1. monoclinic RuRhCo2Ni [No. 8]: PET-OMat-S (machine-learned potential) energy of formation 0.10 eV/atom
2. marcasite-type RuP2 [Pnnm]: PBEsol energy of formation -0.69 eV/atom
3. rhombohedral SnHgSe2 [No. 160], two-dimensional structure, 1L nanosheet: r2SCAN+D3(BJ) energy of formation -0.12 eV/atom
4. orthorhombic Pd3In2As [No. 36]: BEEF-vdW (remark: doubtful: it includes the strain energy of another functional's geometry) energy of formation -0.36 eV/atom
5. monoclinic Y6N5F [No. 12]: HSE06 (remark: doubtful: it includes the strain energy of another functional's geometry) energy of formation -1.99 eV/atom
6. monoclinic Zr2CoGa [No. 11]: HSE06 (remark: doubtful: it includes the strain energy of another functional's geometry) energy of formation -0.34 eV/atom
7. NbWS3Se [P21/m], sheet, 1 layer: LDA (remark: doubtful: it includes the strain energy of another functional's geometry) energy of formation -0.99 eV/atom
8. monoclinic TiV4Cr [No. 12]: SCAN+rVV10 (remark: doubtful: it includes the strain energy of another functional's geometry) energy of formation 0.07 eV/atom
9. tetragonal NbWO5 [No. 129]: HSE06 (remark: doubtful: it includes the strain energy of another functional's geometry) energy of formation -2.31 eV/atom
10. orthorhombic Sn3ZnO4 [No. 38]: BEEF-vdW (remark: doubtful: it includes the strain energy of another functional's geometry) energy of formation -1.25 eV/atom
11. orthorhombic Ti3S [No. 63]: LDA (remark: doubtful: it includes the strain energy of another functional's geometry) energy of formation -1.00 eV/atom
12. orthorhombic Au3Cu [No. 59]: PBEsol energy of formation -0.01 eV/atom; vs experiment: Au3Cu (phase not stated): formation enthalpy -16.1 kJ/mol (298 K)